Simulation summary

HgZn₂CdSeTe₃ [Cm, No. 8] by r2SCAN -> directional harmonic mean hole mass ⟨1/mh*⟩⁻¹ 0.160 m_0, highest Gamma-point phonon wavenumber of the calculated cell 181.9 cm-1, CdHg₃SeTe₃–CdZn₃SeTe₃ mixing energy (R3m endmembers as reference) 3.765 meV atom⁻¹
Mg₃CdS₃Se [Pmm2, No. 25] by WC (remark: doubtful) -> directional harmonic mean hole mass ⟨1/mh*⟩⁻¹ 0.577 m_0
VLa₂AsO₈ [I4̄m2, No. 119] by PBEsol+U (remark: doubtful) -> directional harmonic mean hole mass ⟨1/mh*⟩⁻¹ 3.663 m_0
PbSrF₆ [R3̄, No. 148] by r2SCAN (remark: doubtful) -> directional harmonic mean hole mass ⟨1/mh*⟩⁻¹ 3.552 m_0
La₂MgSiO₆ [R3̄, No. 148] by r2SCAN+D3(BJ)-ATM -> directional harmonic mean hole mass ⟨1/mh*⟩⁻¹ 1.792 m_0
ZrInNaF₆ [P312, No. 149] by MS-B86bl -> directional harmonic mean hole mass ⟨1/mh*⟩⁻¹ 1.881 m_0
RhScLiAs [F4̄3m, No. 216] by r2SCAN -> directional harmonic mean hole mass ⟨1/mh*⟩⁻¹ 0.273 m_0
BeZn4Se2Te3 [Cm] by r2SCAN+rVV10 -> directional harmonic mean hole mass ⟨1/mh*⟩⁻¹ 0.383 m_0